| Crystal | Symmetry | Functional | DOS at EF [per eV per atom] |
|---|---|---|---|
| Sc6In2CO | Fm-3m | r2SCAN meta-GGA | 0.48 |
| Sr2GaAsN | P21/m | r2SCAN meta-GGA | 0.25 |
| Zr₂YN₃ | P3̄m1 | r2SCAN meta-GGA | 0.26 |
| InNiCa | Pnma | r2SCAN meta-GGA | 0.55 |
| Au₃Ca₄Ge | Pmm2 | r2SCAN meta-GGA | 0.48 |
| SnPd₇Si₂ | I4/mmm | r2SCAN meta-GGA | 0.30 |
| Au₂BaSi | Pm | r2SCAN meta-GGA | 0.22 |
| HfTi3Cu2 | P4mm | r2SCAN meta-GGA | 0.47 |